Formula & Space group & Case & Theory & Remark & Result \\
\hline
protolytic cleavage of a ligand from Ti(CH₃)Cl₃ by (CH₃)₂NNH₂ yielding Ti(CH₃N(CH₃)NH)(CH₃)Cl₂ and HCl in the gas phase & - & - & PW6B95-D3(BJ)//ωB97X-D3(BJ) & the same calculation in ωB97M-V missed its lab check on activation energies & activation enthalpy at 298 K (from separated reactants, singlet path) 18.6 kJ/mol \\
clean Si₀.₅Ge₀.₅(100)-p(2×2) with buckled dimers & - & surface Ge atom (bonded to 2 Si and Ge, and to Cl of the adsorbate; 0.5 Å below the adsorbate-free surface's top heavy atom) beside reacted ClF3 (split into Cl (on Ge) and 3 × F (on Si)), θ = 0.82 nm⁻² & PBEsol ΔSCF on r²SCAN+rVV10 geometries & one random arrangement of the alloy; a 3p hole stands in for the 3d one; other products may be lower & core-level Ge 3d5/2 binding energy (from the vacuum level of the adsorbate-free surface, calibrated to one measured line) 34.45 eV; core-level Ge 3d5/2 binding-energy shift (relative to the substrate's own line) 0.53 eV \\
PtAl₂ & Fm3̄m, cubic & beryllium diffusion by exchange with a vacancy, on the Al sublattice, in a pair with one Al vacancy & r2SCAN meta-GGA & not checked against measurements; activation energies built on it missed their lab check & migration barrier (in all three dimensions) 0.94 eV; top of the highest hop in which the guest moves (above the lowest guest-vacancy pair) 0.84 eV \\
gaseous Cu(allyl) & - & name: (allyl)copper & ωB97M-V//ωB97X-D3(BJ) & not checked against measurements & adiabatic electron affinity 0.58 eV; anion vertical detachment energy 0.62 eV \\
amorphous Sc2O3 & - & one H2 molecule, at one cell's lowest site, centred 2.11 Å from the nearest atom of the undisturbed glass, closest contact H to O 2.06 Å & r²SCAN+rVV10 & not checked against measurements; a learned potential made the glass; bonds of the glass change; for the intact gas, which may also react with the glass & solution energy (from the free gas, negative if bound) 0.14 eV; zero-point correction to the solution energy 0.14 eV \\
slab model of the tetragonal HfO₂ (101) surface (P42/nmc, free-standing, 5 cation layers) & - & indices for (a, b, c) = (3.6, 3.6, 5.2) Å, 4 HF(ads) per 45 Å² on each side & LDA on r²SCAN+rVV10 geometries & not checked against measurements; the bare film is only metastable; it may have no barrier to the lower form; only metastable & energy change from the bare film (per HF taken up, negative if favorable) -1.833 eV \\
CH₃C(N)NCH₂O* + O* → CH₃C(N)NCHO* + OH* on Cu(111) & - & - & rev-vdW-DF2 & - & C-H distance in the transition state (breaking bond) 1.29 Å; H-O distance in the transition state (forming bond) 1.42 Å; magnitude of the transition state's imaginary frequency (rigid slab) 1346 cm-1; net Bader charge on the adsorbate in the transition state -2.01 e; zero-point correction to the forward barrier -0.16 eV \\
clean TiN(100) & - & one impact of a neutral 50 eV Ar atom, incident at 55° from the normal, on a line that passes 1.00 Å from N at the top and 0.68 Å from Ti 0.2 Å below the top, slab at 0 K, depths below the host's highest atom, negative above it & r²SCAN molecular dynamics & one trajectory, not a mean & depth of the projectile (at 0.8 fs) -4.03 Å; depth of the projectile (at 5 fs) -3.66 Å; depth of the projectile (at 9.2 fs) -3.29 Å; depth of the projectile (at 13.4 fs) -2.91 Å; depth of the projectile (at 17.6 fs) -2.54 Å; depth of the projectile (at 21.8 fs) -2.17 Å \\
Mo replacing Al near the interface of amorphous Al₂O₃ on a single MoS₂ layer & - & 4-coordinated site (all O) in amorphous Al₂O₃, 2.3 Å away from interface 1 & TASK & one site in one model; includes a wider rearrangement of the stack; not converged with the cell's size; the same calculation in HSE06 missed its lab check & effective correlation energy U (charge +2) 0.54 eV; effective correlation energy U (charge +1) 1.03 eV \\
adsorbate-free Mo(110) & - & Hf atom (bonded to 4 O, and to Mo of the surface) of intact adsorbed Hf(OtBu)4, θ = 0.65 nm⁻² & PBEsol ΔSCF on r²SCAN+rVV10 geometries & its lab check passed, but had no case like this; its calibration, in a metal, may not carry over; less sure for a transition metal in a compound & core-level Hf 4f7/2 binding energy (from the Fermi level, calibrated to one measured line) 14.97 eV \\
a free-standing (111) film of 6 cation layers cut from polar orthorhombic (Pca21) ZrO2 & - & polar axis c, 1×2 cell, with 2 × (OH⁻ added on the positive face and H⁺ added on the negative face), doped with 1 Si for Zr per 92 Å² cell, dopants in the outermost cation layer at the polarization's negative face & r²SCAN+rVV10 & this method missed its lab check & segregation energy from the film's middle (negative if favorable) -1.466 eV per Si \\
hexagonal La2O3 & P-3m1 & Bi on La's site, net spin 0 μB at charge 0 and 1 μB at charge -1, in a metastable form at charge 0 & HISS & one charge is never the lowest (negative U); the host also self-traps holes; such values missed their lab check & vertical emission energy if radiative (hole capture at charge -1) 3.04 eV \\
sapphire (Al₂O₃) & - & vacancy on the aluminum sublattice paired with a gallium-on-aluminum substitution, -2 charge state, S = 1/2, symmetry close to C1 & HSE06 hybrid DFT & - & net spin on all the Al atoms -0.02 electrons; net spin on all the Ga atoms 0.00 electrons; net spin on all the O atoms 1.02 electrons \\
brookite TiO2 with 2 Ca for Ti and 2 O vacancies in 8 formula units & - & lowest arrangement found, stress-free & r²SCAN+rVV10 & this method missed its lab check; the rutile cell is probably only metastable; the rutile cell is partly reconstructed; the brookite cell is probably only metastable; the brookite cell is partly reconstructed; these methods wrongly put other TiO2 phases below rutile; the brookite cell's phonons weren't tested & energy relative to the rutile phase -139.1 meV per formula unit \\
amorphous Ga-Zn oxide (Ga:Zn = 2:1) & - & O atom (neighbours Ga at 1.83 Å (which has 3 O), Ga at 1.98 Å (5 O), Ga at 2.07 Å (5 O); 2.87 Å from the defect) at an O vacancy (charge 0; the missing O was bonded to 2 Ga and 1 Zn; nearest metals Ga at 1.5 Å, Ga at 1.6 Å, Zn at 1.6 Å, Zn at 3.7 Å and Ga at 3.8 Å), 1 eV broadening, energy scale calibrated to ZnO's measured peak & LAK with a full core hole on r²SCAN geometries & not checked against measurements; a learned potential made the glass & peak cross-section of the O K-edge absorption (1st of 2 peaks) 0.76 Mb; peak cross-section of the O K-edge absorption (2nd of 2 peaks) 1.03 Mb \\
4H-SiC & P63mc & Cl on C's site next to N on C's site, 4H polytype, charge -1, spin 1/2, on the hexagonal site of C and the hexagonal site of C, about C1 symmetry, nucleus: C with 4 Si at 1.83 to 1.89 Å, 1.83 Å from the atom with the most spin & HSE06 hybrid DFT & rough, as it's sensitive to the k-mesh & principal ¹³C hyperfine value (smallest in size) 26.7 MHz; principal ¹³C hyperfine value (middle in size) 27.0 MHz; principal ¹³C hyperfine value (largest in size) 33.1 MHz; core-polarization part of the isotropic ¹³C hyperfine coupling -0.39 MHz \\
gas-phase dissociative electron attachment e⁻ + BMe2Ph → BMePh + CH3⁻ & - & - & r²SCAN-D4//ωB97X-D3(BJ) & not checked against measurements & thermochemical threshold energy at 0 K 4.20 eV \\
beta-Si₃N₄ & - & vacancy on the nitrogen sublattice paired with an oxygen-on-nitrogen substitution, first N site 3-coordinate by Si, mean 1.73 Å, second N site 3-coordinate by Si, mean 1.74 Å, spin-only moments 0 μB (charge 0) and 1 μB (charge -1), charge 0 in a higher-lying local minimum & DD-r²SCAN & such values missed their lab check & vertical emission energy if radiative (electron capture at charge 0) 1.89 eV; vertical photoionization energy (electron release from charge -1) 4.21 eV; vertical emission energy if radiative (hole capture at charge -1) 2.74 eV; vertical photoionization energy (hole release from charge 0) 5.06 eV \\
B grain-boundary diffusion in fcc Ir along the Σ5 (310)[001] symmetric tilt boundary & - & - & RPBE & the same calculation in r2SCAN missed its lab check & segregation energy from its most stable site in bulk Ir (negative if bound) -1.60 eV \\
bare Ge(100) in the p(2×2) buckled-dimer reconstruction & - & surface Ge atom (bonded to 3 Ge, and to N of the adsorbate; 0.5 Å below the adsorbate-free surface's top heavy atom; one of 2 alike) beside the adsorbed product of the step Ti(NMe2)4 → Ti(NMe2)3* + NMe2*, θ = 0.78 nm⁻² & PBEsol ΔSCF on r²SCAN+rVV10 geometries & its lab check passed, but had no case like this; a 3p hole stands in for the 3d one; the product may have lower forms & core-level Ge 3d5/2 binding energy (from the vacuum level of the adsorbate-free surface, calibrated to one measured line) 33.89 eV; core-level Ge 3d5/2 binding-energy shift (relative to the substrate's own line) 0.06 eV \\
amorphous mixed oxide of indium, gallium and zinc in the atomic proportions 2:1:3 & - & O atom (neighbours Ga at 1.85 Å (which has 4 O), Zn at 2.06 Å (3 O), In at 2.12 Å (5 O), Zn at 2.16 Å (4 O); 2.47 Å from the defect) at an O vacancy (charge 0; the missing O was bonded to 1 Ga and 2 Zn; nearest metals Ga at 1.4 Å, Zn at 1.5 Å, Zn at 2.1 Å, Zn at 3.1 Å and In at 3.5 Å) & r²SCAN with half a core hole & such values missed their lab check; a learned potential made the glass & shift of the onset of the O K-edge absorption (relative to the same atom without the defect) 0.03 eV; shift of the centroid of the O K-edge absorption (relative to the same atom without the defect) -0.14 eV \\
RuAl & Pm3̄m, cubic & Zn randomly substituted for Ru, defect-to-lattice-site ratio 6.1:100, corresponding to 12% of the ruthenium positions & LDA on PBEsol geometries & - & density of states at the Fermi level 0.58 states/(eV atom) \\
Si₂Ge≡Ge• centre near the SiO₂/relaxed Si₀.₂₅Ge₀.₇₅(001) interface & - & 1.4 Å into the Si0.25Ge0.75 from interface 1, total charge 0, reaction: Ge• + HCl → Ge-Cl + H & r²SCAN + harmonic transition-state theory & one path at one site in one model; the released atom ends up bonded, not free; only H's modes are counted; no tunnelling; not checked against measurements & kinetic isotope effect on the forward rate, hydrogen over deuterium (at 125 °C) 3.7; kinetic isotope effect on the forward rate, hydrogen over deuterium (at 400 °C) 2.3; kinetic isotope effect on the reverse rate, hydrogen over deuterium (at 125 °C) 2.7; kinetic isotope effect on the reverse rate, hydrogen over deuterium (at 400 °C) 1.9 \\
rocksalt MgO with 8 Mg replaced by Be in a supercell of 16 formula units & - & single stress-free SQS cell, P1, axes apc ≤ bpc ≤ cpc & r²SCAN+rVV10 & this method missed its lab check; the rock-salt cell is probably only metastable; the rock-salt cell is far from its ideal form & soft-mode frequency along a 164 cm-1; soft-mode frequency along b 509 cm-1; soft-mode frequency along c 188 cm-1; soft-mode share of the ionic permittivity along a 0.08; soft-mode share of the ionic permittivity along b 0.06; soft-mode share of the ionic permittivity along c 0.14 \\